Calculated properties

Ca2LiOSb (space group #123) | MACE-MPA-0 (machine-learned potential) | G_Hill: 44.92 GPa | VRH Young's modulus: 106.8 GPa | C11: 110.0 GPa | C12: 33.65 GPa | C13: 34.27 GPa | C33: 91.71 GPa
HfMgO6Y2 (space group #146) | PBEsol | G_Hill: 69.57 GPa | VRH Young's modulus: 178.3 GPa | C11: 274.6 GPa | C12: 131.8 GPa | C13: 75.40 GPa | C33: 168.6 GPa
Al3AsGa2N4 (space group #160) | SevenNet-l3i5 (machine-learned potential) (remark: doubtful: it relaxed to a cell whose proportions differ from the given one's by over 8%) | G_Hill: 46.91 GPa | VRH Young's modulus: 125.0 GPa | C11: 233.0 GPa | C12: 85.82 GPa | C13: 75.28 GPa | C33: 190.5 GPa
GeHfS2 (space group #166) | PET-OMat-S (machine-learned potential) | G_Hill: 30.25 GPa | VRH Young's modulus: 76.86 GPa | C11: 104.3 GPa | C12: 37.41 GPa | C13: 19.51 GPa | C33: 142.0 GPa
K2GaScO4 (space group P2/m) | PBEsol | G_Hill: 61.46 GPa | VRH Young's modulus: 155.6 GPa | Poisson's ratio (Voigt–Reuss–Hill average): 0.266 | longitudinal sound speed in the polycrystalline material: 6.794 km s⁻¹ | shear sound speed (polycrystalline): 3.837 km s⁻¹
IrNbPb (space group #216) | PBEsol | G_Hill: 58.86 GPa | VRH Young's modulus: 158.8 GPa | C11: 255.0 GPa | C12: 136.1 GPa | C44: 58.45 GPa
Cd5Hg2S6Se (space group #44) | PBEsol | G_Hill: 16.67 GPa | VRH Young's modulus: 45.75 GPa | Poisson's ratio (Voigt–Reuss–Hill average): 0.372 | longitudinal sound speed in the polycrystalline material: 3.766 km s⁻¹ | shear sound speed (polycrystalline): 1.699 km s⁻¹
O4ScSr2 (space group #139) | HSE12s | G_Hill: 54.87 GPa | VRH Young's modulus: 142.1 GPa | C11: 209.8 GPa | C12: 60.95 GPa | C13: 63.46 GPa | C33: 243.8 GPa
Rb3Tl2InO6 (space group C2/m) | PBEsol | G_Hill: 36.21 GPa | VRH Young's modulus: 95.08 GPa | Poisson's ratio (Voigt–Reuss–Hill average): 0.313 | longitudinal sound speed in the polycrystalline material: 4.214 km s⁻¹ | shear sound speed (polycrystalline): 2.199 km s⁻¹
Al5P2As2Sb (space group R3m) | MACE-MPA-0 (machine-learned potential) | G_Hill: 33.93 GPa | VRH Young's modulus: 89.15 GPa | C11: 132.7 GPa | C12: 56.78 GPa | C13: 49.67 GPa | C33: 140.2 GPa
Ga5PBi3Sb (space group Imm2) | PET-OMat-S (machine-learned potential) | G_Hill: 23.62 GPa | VRH Young's modulus: 59.47 GPa | Poisson's ratio (Voigt–Reuss–Hill average): 0.259 | longitudinal sound speed in the polycrystalline material: 3.416 km s⁻¹ | shear sound speed (polycrystalline): 1.949 km s⁻¹ | θD from elastic constants: 207.2 K
Au2CdSiS4 (space group Pmn21) | PBEsol | G_Hill: 13.30 GPa | VRH Young's modulus: 35.69 GPa | Poisson's ratio (Voigt–Reuss–Hill average): 0.341 | longitudinal sound speed in the polycrystalline material: 2.932 km s⁻¹ | shear sound speed (polycrystalline): 1.439 km s⁻¹
BaBr6LaNa (space group #143) | PBEsol | G_Hill: 14.15 GPa | VRH Young's modulus: 36.87 GPa | C11: 46.59 GPa | C12: 20.77 GPa | C13: 25.22 GPa
Ni9GaGe2 (space group P-3m1) | PET-OMat-S (machine-learned potential) | G_Hill: 83.82 GPa | VRH Young's modulus: 218.6 GPa | maximum zone-centre vibrational frequency of the computational cell: 283.7 cm⁻¹ | mixing energy relative to Ni3Ge and Ni3Ga in the Pm-3m structure: -2.804 meV per atom | Poisson's ratio (Voigt–Reuss–Hill average): 0.304 | longitudinal sound speed in the polycrystalline material: 5.736 km s⁻¹
FeGa5Hf (space group #123) | PET-OMat-S (machine-learned potential) | G_Hill: 55.58 GPa | VRH Young's modulus: 142.5 GPa | C11: 190.0 GPa | C12: 54.05 GPa | C13: 77.39 GPa | C33: 181.4 GPa
Co2FeNPd (space group #123) | MACE-MPA-0 (machine-learned potential) | G_Hill: 89.87 GPa | VRH Young's modulus: 232.0 GPa | C11: 310.7 GPa | C12: 130.1 GPa | C13: 121.5 GPa | C33: 297.9 GPa
AsKNa2 (space group #225) | PET-OMat-S (machine-learned potential) | G_Hill: 10.93 GPa | VRH Young's modulus: 27.66 GPa | C11: 31.87 GPa | C12: 13.59 GPa | C44: 12.31 GPa | Poisson's ratio (Voigt–Reuss–Hill average): 0.266
Al6N5As (space group P31m) | PET-OMat-S (machine-learned potential) | G_Hill: 91.33 GPa | VRH Young's modulus: 228.9 GPa | C11: 278.5 GPa | C12: 110.2 GPa | C13: 77.26 GPa | C33: 306.3 GPa
CuSnTa6 (space group #200) | SevenNet-0 (machine-learned potential) | G_Hill: 54.20 GPa | VRH Young's modulus: 149.3 GPa | C11: 281.2 GPa | C12: 162.6 GPa | C44: 51.05 GPa | Poisson's ratio (Voigt–Reuss–Hill average): 0.377
Mo4V (space group #166) | PET-OMat-S (machine-learned potential) | G_Hill: 100.1 GPa | VRH Young's modulus: 263.5 GPa | C11: 365.9 GPa | C12: 167.4 GPa | C13: 183.8 GPa | C33: 347.8 GPa
In3NaP2Te2 (space group #115) | PET-MAD-S 1.6 (machine-learned potential) (remark: doubtful: the cell is unstable against strain in DFT) | G_Hill: 10.21 GPa | VRH Young's modulus: 28.18 GPa | C11: 75.48 GPa | C12: 14.47 GPa | C13: 28.91 GPa | C33: 58.02 GPa
In3Rh4Ti (space group #123) | PET-OMAD-S (machine-learned potential) | G_Hill: 65.19 GPa | VRH Young's modulus: 173.7 GPa | C11: 250.3 GPa | C12: 120.6 GPa | C13: 149.8 GPa | C33: 213.1 GPa
KRbS (space group #216) | PBEsol | G_Hill: 8.46 GPa | VRH Young's modulus: 22.11 GPa | C11: 33.60 GPa | C12: 11.72 GPa | C44: 7.12 GPa
GaIn2N4Y (space group #25) | PBEsol | G_Hill: 45.99 GPa | VRH Young's modulus: 123.9 GPa | Poisson's ratio (Voigt–Reuss–Hill average): 0.347 | longitudinal sound speed in the polycrystalline material: 5.626 km s⁻¹ | shear sound speed (polycrystalline): 2.723 km s⁻¹
In2Mg6Pt (space group #189) | MACE-MPA-0 (machine-learned potential) | G_Hill: 18.19 GPa | VRH Young's modulus: 47.49 GPa | C11: 79.92 GPa | C12: 31.12 GPa | C13: 32.45 GPa | C33: 39.39 GPa
AlIrLa (space group #189) | SevenNet-0 (machine-learned potential) | G_Hill: 20.90 GPa | VRH Young's modulus: 58.88 GPa | C11: 124.6 GPa | C12: 85.85 GPa | C13: 102.1 GPa | C33: 159.3 GPa
ClFGdI (space group #160) | SevenNet-l3i5+D3(BJ) (machine-learned potential) | G_Hill: 11.43 GPa | VRH Young's modulus: 29.46 GPa | C11: 80.54 GPa | C12: 39.78 GPa | C13: 3.37 GPa | C33: 19.72 GPa
Ir3Ni (space group #166) | r²SCAN (remark: doubtful) | G_Hill: 191.0 GPa | VRH Young's modulus: 479.5 GPa | C11: 627.9 GPa | C12: 207.3 GPa | C13: 170.8 GPa | C33: 586.9 GPa
Cu3Ru (space group #47) | PET-MAD-S 1.6 (machine-learned potential) | G_Hill: 62.90 GPa | VRH Young's modulus: 168.3 GPa | Poisson's ratio (Voigt–Reuss–Hill average): 0.338 | longitudinal sound speed in the polycrystalline material: 5.077 km s⁻¹ | shear sound speed (polycrystalline): 2.513 km s⁻¹ | θD from elastic constants: 365.2 K
Pd5TiZn (space group #123) | PET-OMat-S (machine-learned potential) | G_Hill: 51.04 GPa | VRH Young's modulus: 136.0 GPa | C11: 201.1 GPa | C12: 99.26 GPa | C13: 118.4 GPa | C33: 150.9 GPa
In5P2As3 (space group I-4m2) | PBEsol | G_Hill: 28.41 GPa | VRH Young's modulus: 73.56 GPa | C11: 103.8 GPa | C12: 28.24 GPa | C13: 47.22 GPa | C33: 83.92 GPa
Rh2Ni (space group Immm) | PET-OMAD-S (machine-learned potential) | G_Hill: 131.6 GPa | VRH Young's modulus: 337.4 GPa | Poisson's ratio (Voigt–Reuss–Hill average): 0.282 | longitudinal sound speed in the polycrystalline material: 6.091 km s⁻¹ | shear sound speed (polycrystalline): 3.355 km s⁻¹ | θD from elastic constants: 479.3 K